{"formula": "the gas-phase dissociative electron attachment e⁻ + RhO2 → RhO⁻ + O", "xc": "r²SCAN-D4//ωB97X-D3(BJ)", "remark": "not checked against measurements", "thermochemical threshold energy at 0 K [eV]": 3.10}
{"formula": "gas-phase dissociative electron attachment e⁻ + GeH3(SMe) → GeH2(SMe)⁻ + H", "xc": "r²SCAN-D4//ωB97X-D3(BJ)", "remark": "not checked against measurements", "thermochemical threshold energy at 0 K [eV]": 1.38}
{"formula": "gas-phase dissociative ionization e⁻ + SiMe2(OSiMe3)2 → (CH3)2SiOSi(CH3)2OSi(CH3)3⁺ + CH3 + 2 e⁻", "case": "parent molecule: octamethyltrisiloxane", "xc": "PBE0-D3(BJ)//ωB97X-D3(BJ)", "remark": "not checked against measurements", "thermochemical threshold energy at 0 K [eV]": 9.44}
{"formula": "dipolar dissociation (DD) channel e⁻ + GeHBr → H⁻ + [GeBr]⁺ + e⁻ (gas phase)", "xc": "PBE0-D3(BJ)//ωB97X-D3(BJ)", "remark": "not checked against measurements", "thermochemical threshold energy at 0 K [eV]": 9.42}
{"formula": "reaction SiH3O(g) + e⁻ → Si(O)H2(g) + H⁻(g)", "case": "parent molecule: siloxy radical", "xc": "B2GP-PLYP-D3(BJ)//ωB97X-D3(BJ)", "remark": "not checked against measurements", "thermochemical threshold energy at 0 K [eV]": 0.63}
{"formula": "the gas-phase dissociative electron attachment e⁻ + SiMe(NC4H8) → SiMe⁻ + NC4H8", "case": "ligand: pyrrolidino", "xc": "r²SCAN-D4//ωB97X-D3(BJ)", "remark": "not checked against measurements", "thermochemical threshold energy at 0 K [eV]": 2.74}
{"formula": "gas-phase dissociative electron attachment e⁻ + NiCp(allyl) → Ni(allyl)⁻ + Cp", "xc": "B2GP-PLYP-D3(BJ)//ωB97X-D3(BJ)", "remark": "not checked against measurements", "thermochemical threshold energy at 0 K [eV]": 3.64}
{"formula": "gas-phase dissociative ionization e⁻ + NbMe5 → NbMe4⁺ + CH3 + 2 e⁻", "xc": "PBE0-D3(BJ)//ωB97X-D3(BJ)", "remark": "not checked against measurements", "thermochemical threshold energy at 0 K [eV]": 7.95}